Calculated properties

IrSnTe4 [P2/m] by rev-vdW-DF2 → near-Fermi-level density of states (DOS, window half-width ≈ 0.2 eV) 0.418 states/eV per atom, Voigt–Reuss–Hill shear modulus 24.83 GPa, E$_{Hill}$ 63.56 GPa, Poisson's ratio (Hill) 0.280, longitudinal wave velocity of the polycrystalline aggregate 3.205 km/s, polycrystalline transverse sound velocity 1.772 km/s
SnB$_2$VO$_6$ [No. 148], uniaxial strain ∥ [0001]: -2.4% by GGA-PBEsol → near-Fermi-level density of states (DOS, window half-width ≈ 0.2 eV) 0.496 states/eV per atom, degree of spin polarisation around E$_F$ 100 %, largest atomic spin magnetic moment 0.849 μB, strain-induced change in total energy 1.577 meV/atom, σ$_{uniaxial}$ (tensile > 0) -1.966 GPa
Na2FeH4 [I4/mmm] by DFT-LDA → near-Fermi-level density of states (DOS, window half-width ≈ 0.2 eV) 0.484 states/eV per atom, degree of spin polarisation around E$_F$ -80.19 %
L10 TiIr, +1.6% strain along [110], no Poisson relaxation by HSEsol → near-Fermi-level density of states (DOS, window half-width ≈ 0.2 eV) 0.599 states/eV per atom, average band velocity magnitude at E$_F$ 5.666 10⁵ m/s, strain-induced change in total energy 4.242 meV/atom, σ$_{uniaxial}$ (tensile > 0) 5.668 GPa
PbHg2SeTe2 [I4/mmm] by WC → near-Fermi-level density of states (DOS, window half-width ≈ 0.2 eV) 0.432 states/eV per atom
Fe5Pt4Ni [Pmmm], +3.6% biaxial strain in the (001) plane, other dimensions held by HSE06 hybrid DFT → near-Fermi-level density of states (DOS, window half-width ≈ 0.2 eV) 0.394 states/eV per atom, degree of spin polarisation around E$_F$ -50.70 %, largest atomic spin magnetic moment 3.529 μB
AuIn$_4$ [No. 88], fixed AuSn$_4$ cell by SCAN+rVV10 → near-Fermi-level density of states (DOS, window half-width ≈ 0.2 eV) 0.408 states/eV per atom
ZnPbH$_6$ [No. 166], fixed NiPbH$_6$ cell by GGA-PBEsol → near-Fermi-level density of states (DOS, window half-width ≈ 0.2 eV) 0.173 states/eV per atom
MgYPd [P-62m] by SCAN → near-Fermi-level density of states (DOS, window half-width ≈ 0.2 eV) 0.761 states/eV per atom
CoGaAl$_2$ [No. 63], -1% biaxial strain parallel to (010) by GGA-PBEsol → near-Fermi-level density of states (DOS, window half-width ≈ 0.2 eV) 0.363 states/eV per atom, strain-induced change in total energy 1.627 meV/atom, average in-plane stress (tensile positive) -1.961 GPa
Mg$_4$IrPtAl$_2$ [No. 187], at 6 GPa by optB88-vdW → near-Fermi-level density of states (DOS, window half-width ≈ 0.2 eV) 0.438 states/eV per atom
InBiS$_2$ [No. 12] by GGA-PBEsol → near-Fermi-level density of states (DOS, window half-width ≈ 0.2 eV) 0.143 states/eV per atom